DFT results

* SnGeSi₄N₈ (Pm), +3% biaxial strain in the (001) plane: PET-MAD-S 1.6 (machine-learned potential) strain energy 22.87 meV/atom, average in-plane stress (tensile positive) 10.48 GPa